Within r2SCAN, palladium on the copper site in niobium copper silicide Nb₅Cu₄Si₄ [#87] (1 in every 12 substituted) is found to have an energy of substitution of -0.4 eV.
Within LDA, the neutral lanthanum self-interstitial in LaZn₂Al₂ intermetallic [#139] (supercell size: 25 atoms) is found to have a DOS near E_F (about ±0.4 eV) of 0.368 states/eV per atom.